First-principles data

1. Cs2NaAlSb2 (Ibam): HSE06, on r2SCAN's cells HSE06 gap's slope with pressure 36.8 meV per GPa